Calculated properties

We ran GGA-PBEsol on Ba3Ag2 [R-3] and found that its DOS within ~0.4 eV of E$_{F}$ is 0.975 states/eV per atom. When rock-salt ScN [Fm-3m] is calculated with GGA-PBEsol, the DOS within ~0.4 eV of E$_{F}$ is 0.040 states/eV per atom. When neutral bismuth on the antimony site (site 1 of 2) in BiSr$_{8}$Sb$_{5}$ [I-4, #82] (28 atoms per supercell) is calculated with r²SCAN, the DOS within ~0.4 eV of E$_{F}$ is 0.732 states/eV per atom. We ran LDA on Zn$_{3}$AuCa [C2/c, #15] and found that its DOS within ~0.4 eV of E$_{F}$ is 0.436 states/eV per atom. We ran r²SCAN on a neutral carbon-site vacancy (site 3 of 3) in Ti$_{3}$Ta$_{5}$C$_{8}$ [C2/m, #12] (32 atoms per supercell) and found that its DOS within ~0.4 eV of E$_{F}$ is 0.291 states/eV per atom. We ran SG4 on neutral palladium on the gold site in AuPd$_{2}$RhSc$_{4}$ [R-3m, #166] (32 atoms per supercell) and found that its DOS within ~0.4 eV of E$_{F}$ is 0.665 states/eV per atom. When neutral boron in an interstitial position in Ag$_{2}$Pt$_{5}$Mg [C2/m, #12] (32 atoms per supercell) is calculated with GGA-PBEsol, the DOS within ~0.4 eV of E$_{F}$ is 0.610 states/eV per atom. We ran r²SCAN+D3(BJ)-ATM on a neutral N vacancy (next to 2 Al and 2 Ga) in Ga3AlN2As2 [Pm] (32-atom cell) and found that its DOS within ~0.4 eV of E$_{F}$ is 0.144 states/eV per atom. We ran HSE on Sc3Ta2NbC6 [C2/m] and found that its DOS within ~0.4 eV of E$_{F}$ is 0.107 states/eV per atom. When a molybdenum substitutional on titanium in In$_{2}$Cu$_{4}$MnTi [P4/mmm, #123] (1 in every 4 substituted) is calculated with r²SCAN, the DOS within ~0.4 eV of E$_{F}$ is 0.378 states/eV per atom, the spin polarisation of the electronic states near the Fermi level is 6.32 %, the net spin magnetisation per cell is 18.51 μ_B and the largest on-site spin moment is 4.104 μ_B. We ran HSE12 on a titanium substitutional on scandium in Al$_{8}$NiSc$_{2}$ [P4/mmm, #123] (1 in every 8 substituted) and found that its DOS within ~0.4 eV of E$_{F}$ is 0.247 states/eV per atom. We ran r²SCAN+D3(BJ)-ATM on Sr substituting for Ba in BaAu4Bi [F-43m] (25% Sr) and found that its DOS within ~0.4 eV of E$_{F}$ is 0.302 states/eV per atom. When Ga$_{6}$CoLa [P4/mmm, #123] is calculated with HSE, the DOS within ~0.4 eV of E$_{F}$ is 0.269 states/eV per atom. When neutral carbon in an interstitial position in RhV$_{15}$ [Pm-3m, #221] (32 atoms per supercell) is calculated with r²SCAN, the DOS within ~0.4 eV of E$_{F}$ is 1.195 states/eV per atom. When Sn$_{6}$InRh$_{4}$ [I-42m, #121] is calculated with HSE, the DOS within ~0.4 eV of E$_{F}$ is 0.301 states/eV per atom. We ran optB88-vdW on a neutral selenium-site vacancy (site 2 of 4) in Mo$_{2}$WNbSe$_{8}$ [Imm2, #44] (24 atoms per supercell) (remark: doubtful: the cell's symmetry or starting geometry may have kept it from a lower structure) and found that its DOS within ~0.4 eV of E$_{F}$ is 0.387 states/eV per atom. We ran r²SCAN+D3(BJ) on a neutral Se vacancy (site 3 of 4) in TiPt3Se8 [P-3m1] (36-atom cell) and found that its DOS within ~0.4 eV of E$_{F}$ is 0.289 states/eV per atom. We ran HISS on a neutral indium-site vacancy (next to 10 In and 2 Y) in In$_{7}$Y [Fm-3m, #225] (32 atoms per supercell) and found that its DOS within ~0.4 eV of E$_{F}$ is 0.429 states/eV per atom. We ran r²SCAN+SOC on PtCuNb$_{16}$ [Cmmm, #65] and found that its DOS within ~0.4 eV of E$_{F}$ is 0.943 states/eV per atom. When a neutral germanium-site vacancy (site 1 of 2) in Y$_{8}$Ge$_{5}$S [I-4, #82] (28 atoms per supercell) is calculated with r²SCAN, the DOS within ~0.4 eV of E$_{F}$ is 0.743 states/eV per atom. When a neutral Sn vacancy (site 2 of 2) in a sheet of NbSn3S8 (36-atom cell) is calculated with HSE, the DOS within ~0.4 eV of E$_{F}$ is 0.197 states/eV per atom. When a silver substitutional on copper in Cu$_{3}$Au [P6$_{3}$/mmc, #194] (1 in every 18 substituted) is calculated with GGA-PBEsol, the DOS within ~0.4 eV of E$_{F}$ is 0.325 states/eV per atom. We ran TPSS on a tantalum substitutional on scandium in AlIrSc$_{2}$ [Fm-3m, #225] (1 in every 16 substituted) and found that its DOS within ~0.4 eV of E$_{F}$ is 0.486 states/eV per atom. When neutral zinc on the germanium site in Al$_{3}$ZnCa$_{3}$Ge$_{2}$ [P-62m, #189] (27 atoms per supercell) is calculated with WC, the DOS within ~0.4 eV of E$_{F}$ is 0.339 states/eV per atom.